## thermal ALD of Ni on Ni(111) from Ni(EtCp)2, then HI, then H2, doses: 10 Pa for 2 s then 100 Pa for 10 s then 100 Pa for 10 s, with 5 s purges
a mean-field microkinetic model on optB88-vdW//rev-vdW-DF2 (worse than guessing on published processes) results
remark: this model missed its lab check; the model has no sink for the precursor's carbon, so any that stays limits growth; no growth of Ni, with solid C favoured; that may be false, as this functional puts deposition too far uphill
net growth per cycle of nickel at a deposition temperature of 100 °C: 0.00 atoms/nm²

## thermal ALD of NiSi on Ni/Si-terminated NiSi(010) (axes b < a < c) from NiCp(NO), then SiCl4, then H2, doses: 10 Pa for 2 s then 100 Pa for 10 s then 100 Pa for 10 s, with 5 s purges
a mean-field microkinetic model on rev-vdW-DF2 (worse than guessing on published processes) results
remark: this model missed its lab check; growth from the precursor alone may be false; the model has no sink for the precursor's carbon, so any that stays limits growth; saturation is unsure, as dense layers rebuild the surface; no growth of NiSi, with solid SiO2 favoured; that may be false, as this functional puts deposition too far uphill
net growth per cycle of nickel at a deposition temperature of 200 °C: 0.00 atoms/nm²
net growth per cycle of silicon at a deposition temperature of 200 °C: 0.00 atoms/nm²
net growth per cycle of nickel at a deposition temperature of 300 °C: 0.040 atoms/nm²
net growth per cycle of silicon at a deposition temperature of 300 °C: 0.040 atoms/nm²

## thermal ALD of NiSi2 on Si-terminated NiSi2(111) from Ni(EtCp)2, then SiHCl3, then H2, doses: 10 Pa for 2 s then 100 Pa for 10 s then 100 Pa for 10 s, with 5 s purges
a mean-field microkinetic model on r²SCAN+rVV10//rev-vdW-DF2 (worse than guessing on published processes) results
remark: this model missed its lab check; growth from the precursor alone may be false; the model has no sink for the precursor's carbon, so any that stays limits growth; saturation is unsure, as dense layers rebuild the surface; no growth of NiSi2; that may be false, as this functional puts deposition too far uphill
net growth per cycle of nickel at a deposition temperature of 100 °C: 0.00 atoms/nm²
net growth per cycle of silicon at a deposition temperature of 100 °C: 0.00 atoms/nm²